Simulation summary

AlF6KZn (Pnma) / r2SCAN meta-GGA / Zn quadrupolar coupling constant C_Q (absolute value) 15.8 MHz / highest NQR transition frequency for Zn 4.46 MHz / electric field gradient V_zz at Al 1.34 ×10²¹ V/m² / asymmetry parameter of the electric field gradient at Al 0.21 / Al quadrupolar coupling constant C_Q (absolute value) 4.76 MHz / highest NQR transition frequency for Al 1.41 MHz
CuGaZn2 (P4/mmm) / r2SCAN meta-GGA / Zn quadrupolar coupling constant C_Q (absolute value) 12.0 MHz / highest NQR transition frequency for Zn 3.59 MHz / electric field gradient V_zz at Ga -7.77 ×10²¹ V/m² / asymmetry parameter of the electric field gradient at Ga 0.00 / Ga quadrupolar coupling constant C_Q (absolute value) 32.1 MHz / highest NQR transition frequency for Ga 16.1 MHz
Tl3InV2Cl9 (C2/m) / r2SCAN+U+rVV10 / V quadrupolar coupling constant C_Q (absolute value) 4.48 MHz / highest NQR transition frequency for V 0.956 MHz
MgNi2O4 (Pbcm) / r2SCAN+U / Ni quadrupolar coupling constant C_Q (absolute value) 7.02 MHz / highest NQR transition frequency for Ni 3.66 MHz
Ba10Bi3Sb3 (P-62m) / r2SCAN+rVV10 / Sb quadrupolar coupling constant C_Q (absolute value) 98.2 MHz / highest NQR transition frequency for Sb 28.9 MHz
Bi3(TeO6)(BO3) (P63) / r2SCAN meta-GGA / B quadrupolar coupling constant C_Q (absolute value) 3.02 MHz / highest NQR transition frequency for B 1.51 MHz / electric field gradient V_zz at Te 2.24 ×10²¹ V/m² / asymmetry parameter of the electric field gradient at Te 0.00
GaMnRu2 (P4/mmm) / r2SCAN meta-GGA / Mn quadrupolar coupling constant C_Q (absolute value) 7.63 MHz / highest NQR transition frequency for Mn 2.29 MHz / electric field gradient V_zz at Ga -2.44 ×10²¹ V/m² / asymmetry parameter of the electric field gradient at Ga 0.00 / Ga quadrupolar coupling constant C_Q (absolute value) 10.1 MHz / highest NQR transition frequency for Ga 5.05 MHz
Al4InRhSc (P4/mmm) / r2SCAN meta-GGA / Al quadrupolar coupling constant C_Q (absolute value) 14.8 MHz / highest NQR transition frequency for Al 4.20 MHz
AuScSrTe3 (Pnma) / r2SCAN+rVV10 / Sc quadrupolar coupling constant C_Q (absolute value) 7.21 MHz / highest NQR transition frequency for Sc 1.53 MHz
NPdPtSr2 (P4/mmm) / r2SCAN meta-GGA / N quadrupolar coupling constant C_Q (absolute value) 0.245 MHz / highest NQR transition frequency for N 0.184 MHz
Br6Cs3V (R-3c) / r2SCAN+U+rVV10 / V quadrupolar coupling constant C_Q (absolute value) 8.94 MHz / highest NQR transition frequency for V 1.92 MHz / electric field gradient V_zz at Br 20.8 ×10²¹ V/m² / asymmetry parameter of the electric field gradient at Br 0.05 / Br quadrupolar coupling constant C_Q (absolute value) 155 MHz / highest NQR transition frequency for Br 77.7 MHz
CsK4ReO6 (C2/m) / r2SCAN meta-GGA / Re quadrupolar coupling constant C_Q (absolute value) 101 MHz / highest NQR transition frequency for Re 28.7 MHz
Ca2Rh5ZnB2 (P4/mbm) / r2SCAN meta-GGA / Zn quadrupolar coupling constant C_Q (absolute value) 2.60 MHz / highest NQR transition frequency for Zn 0.779 MHz / electric field gradient V_zz at B 0.28 ×10²¹ V/m² / asymmetry parameter of the electric field gradient at B 0.42 / B quadrupolar coupling constant C_Q (absolute value) 0.270 MHz / highest NQR transition frequency for B 0.139 MHz
LaScTe2 (R-3m) / r2SCAN+rVV10 / Sc quadrupolar coupling constant C_Q (absolute value) 1.18 MHz / highest NQR transition frequency for Sc 0.253 MHz / electric field gradient V_zz at Te -0.07 ×10²¹ V/m² / asymmetry parameter of the electric field gradient at Te 0.00
TiVO4 (Cmmm) / r2SCAN+U / V quadrupolar coupling constant C_Q (absolute value) 11.6 MHz / highest NQR transition frequency for V 2.47 MHz
Cu2Na2S4U (C2/m) / r2SCAN meta-GGA / Cu quadrupolar coupling constant C_Q (absolute value) 5.84 MHz / highest NQR transition frequency for Cu 3.22 MHz
Ga2LaZn4 (Cmmm) / r2SCAN meta-GGA / Ga quadrupolar coupling constant C_Q (absolute value) 16.6 MHz / highest NQR transition frequency for Ga 8.37 MHz
HSSeV (R3m) / r2SCAN+rVV10 / H quadrupolar coupling constant C_Q (absolute value) 0.052 MHz / highest NQR transition frequency for H 0.039 MHz / electric field gradient V_zz at Se -6.45 ×10²¹ V/m² / asymmetry parameter of the electric field gradient at Se 0.00 / electric field gradient V_zz at S -3.39 ×10²¹ V/m² / asymmetry parameter of the electric field gradient at S 0.00
SrCuO2 (Cmcm) / r2SCAN meta-GGA / Cu quadrupolar coupling constant C_Q (absolute value) 12.6 MHz / highest NQR transition frequency for Cu 6.86 MHz
AcCo3F12Rb2 (R-3) / r2SCAN+U / Co quadrupolar coupling constant C_Q (absolute value) 99.1 MHz / highest NQR transition frequency for Co 20.5 MHz / electric field gradient V_zz at Ac 37.3 ×10²¹ V/m² / asymmetry parameter of the electric field gradient at Ac 0.00
CrLu2MgO6 (P-1) / r2SCAN+U / Mg quadrupolar coupling constant C_Q (absolute value) 7.40 MHz / highest NQR transition frequency for Mg 2.17 MHz / electric field gradient V_zz at Cr -9.46 ×10²¹ V/m² / asymmetry parameter of the electric field gradient at Cr 0.11 / Cr quadrupolar coupling constant C_Q (absolute value) 34.3 MHz / highest NQR transition frequency for Cr 17.2 MHz
InGa6Al (P4/mmm) / r2SCAN meta-GGA / Al quadrupolar coupling constant C_Q (absolute value) 1.24 MHz / highest NQR transition frequency for Al 0.372 MHz
AlMg14Zr (Amm2) / r2SCAN meta-GGA / Al quadrupolar coupling constant C_Q (absolute value) 10.2 MHz / highest NQR transition frequency for Al 3.06 MHz
C3H5BrN2O (P21/c) / r2SCAN+rVV10 / Br quadrupolar coupling constant C_Q (absolute value) 71.0 MHz / highest NQR transition frequency for Br 36.3 MHz